Simulation summary

DFT (LDA) gives SnSi$_2$O$_6$ [C222] (-1% uniaxial strain along [010]) an a-axis lattice constant of 5.160 Å, a lattice constant b of 9.336 Å, a c lattice constant of 5.851 Å, a density of 3.192 g/cm3, a ⟨d$_{NN}$⟩ of 1.635 Å and a min. O–1NN distance of 1.596 Å.

DFT-PBEsol predicts that In6P5As [Cm] (+1% uniaxial strain along [001]) has an a-axis lattice constant of 7.236 Å, a lattice constant b of 12.48 Å, a c lattice constant of 7.301 Å, a density of 4.924 g/cm3, a ⟨d$_{NN}$⟩ of 2.550 Å and a min. As–1NN distance of 2.610 Å.

DFT-PBE predicts that HfZr3CN3 [R3m] (-1.2% biaxial strain in the (0001) plane) has an a-axis lattice constant of 3.221 Å, a c lattice constant of 32.28 Å, a density of 8.696 g/cm3, a ⟨d$_{NN}$⟩ of 2.272 Å, a min. N–1NN distance of 2.247 Å and a longest N–X distance (X = first-shell neighbor) of 2.357 Å.

DFT-PBE predicts that GeSi$_2$O$_6$ [C2] (+0.5% biaxial strain in the (010) plane) has an a-axis lattice constant of 8.847 Å, a lattice constant b of 4.993 Å, a c lattice constant of 5.613 Å, a density of 3.011 g/cm3, a ⟨d$_{NN}$⟩ of 1.656 Å and a min. O–1NN distance of 1.638 Å.

DFT-PBE predicts that HfTi6C7 [R-3m] (-3% biaxial strain in the (0001) plane) has an a-axis lattice constant of 3.010 Å, a c lattice constant of 53.95 Å, a density of 6.469 g/cm3, a ⟨d$_{NN}$⟩ of 2.155 Å, a min. Ti–1NN distance of 2.146 Å and a longest Ti–X distance (X = first-shell neighbor) of 2.149 Å.

DFT-PBE predicts that PbZrSi$_2$O$_8$ [Pmmm] (at 7.5 GPa) has an a-axis lattice constant of 2.999 Å, a lattice constant b of 6.488 Å, a c lattice constant of 6.608 Å, a density of 6.234 g/cm3, a ⟨d$_{NN}$⟩ of 1.893 Å and a min. Pb–1NN distance of 2.015 Å.

DFT-PBEsol predicts that PdCoFe$_2$ [P4/mmm] has an a-axis lattice constant of 2.692 Å, a c lattice constant of 6.663 Å, a density of 9.525 g/cm3, a ⟨d$_{NN}$⟩ of 2.476 Å, a min. Fe–1NN distance of 2.419 Å and a longest Fe–X distance (X = first-shell neighbor) of 2.984 Å.

rev-vdW-DF2 gives NbWS$_4$ [P-6m2] (at 1.5 GPa) an a-axis lattice constant of 3.230 Å, a c lattice constant of 12.00 Å, a density of 6.207 g/cm3, a ⟨d$_{NN}$⟩ of 2.439 Å and an average Nb-site bond length (6 nearest neighbors) of 2.454 Å.

DFT-PBEsol predicts that Fe$_2$Hf [Fd-3m] (no spin) has an a-axis lattice constant of 6.781 Å, a density of 12.36 g/cm3 and a ⟨d$_{NN}$⟩ of 2.535 Å. As measured, Fe2Hf (C15, Fd-3m) has a = 7.028 Å (298 K).

DFT-PBEsol predicts that GaCuC [F-43m] has an a-axis lattice constant of 5.105 Å, a density of 7.255 g/cm3 and a ⟨d$_{NN}$⟩ of 2.210 Å.

DFT-PBEsol predicts that ZnMg$_2$CdO$_4$ [Amm2] (-2.4% biaxial strain in the (001) plane) has an a-axis lattice constant of 3.251 Å, a lattice constant b of 7.698 Å, a c lattice constant of 8.406 Å, a density of 4.585 g/cm3, a ⟨d$_{NN}$⟩ of 1.969 Å and a min. Zn–1NN distance of 1.984 Å.

DFT-PBEsol predicts that Cd$_4$Pb$_4$S$_7$Se [Cm] (-1.2% uniaxial strain along [001]) has an a-axis lattice constant of 16.83 Å, a lattice constant b of 8.777 Å, a c lattice constant of 6.088 Å, a density of 5.841 g/cm3, a ⟨d$_{NN}$⟩ of 2.620 Å and a min. Pb–1NN distance of 2.809 Å.

DFT-PBE gives InSc$_4$B$_2$N$_7$ [Cm] (-1% biaxial strain in the (001) plane) an a-axis lattice constant of 13.32 Å, a lattice constant b of 2.987 Å, a c lattice constant of 8.435 Å, a density of 4.198 g/cm3, a ⟨d$_{NN}$⟩ of 1.865 Å and a min. B–1NN distance of 1.380 Å.

DFT (r2SCAN) predicts that γ-TiCu [P4/nmm] (-1.5% uniaxial strain along [110]) has an a-axis lattice constant of 3.080 Å, a c lattice constant of 5.929 Å, a density of 6.577 g/cm3, a ⟨d$_{NN}$⟩ of 2.562 Å, a min. Ti–1NN distance of 2.610 Å and a longest Ti–X distance (X = first-shell neighbor) of 3.187 Å. Experimentally, unstrained TiCu (θ-TiCu, P4/nmm) has a = 3.118, c = 5.921 Å. Experimentally, unstrained TiCu (amorphous) has a density of 6.25 g/cm³.

PBE+U gives V$_2$Ca$_2$BaO$_7$ [Cmcm] an a-axis lattice constant of 19.22 Å, a lattice constant b of 5.655 Å and a c lattice constant of 5.629 Å.

PBE+U predicts that CaEu$_2$O$_3$ [C2/c] has an a-axis lattice constant of 6.215 Å, a lattice constant b of 10.76 Å, a c lattice constant of 6.191 Å and a ∠(a, c) of the conventional cell of 109.3 °.